DFT results

DFT (PBEsol) gives In₃Ga₄AlP₈ (Pm, monoclinic) a directionally averaged hole effective mass (harmonic mean) of 0.176 m_e.
GLLB-SC gives Ga₂AlN₃ (P3m1, trigonal) (P = 3 GPa) a directionally averaged hole effective mass (harmonic mean) of 0.655 m_e.
WC predicts that Li₂TaSbO₆ (R-3, rhombohedral) has a directionally averaged hole effective mass (harmonic mean) of 2.221 m_e.
GLLB-SC predicts that SnSiO₄ (P2₁/c, monoclinic) has a directionally averaged hole effective mass (harmonic mean) of 1.418 m_e.
rSCAN gives InS (C2/m, monoclinic) (lattice parameters set to InSe values) a directionally averaged hole effective mass (harmonic mean) of 0.447 m_e.
DFT (PBE) predicts that BeCd₃S₂Se₂ (P3m1, trigonal) (+1% isotropic strain within the (11-20) plane) has a directionally averaged hole effective mass (harmonic mean) of 0.363 m_e.
DFT (PBE) gives Sc6GaN7 (R-3m) (remark: doubtful: the gap is so narrow that the bands may be inverted) a directionally averaged hole effective mass (harmonic mean) of 0.576 m_e.
DFT (PBEsol) predicts that W2MoO9 (P-3m1) (-0.8% uniaxial strain along [0001]) (remark: doubtful: the gap is so narrow that the bands may be inverted) has a directionally averaged hole effective mass (harmonic mean) of 1.679 m_e.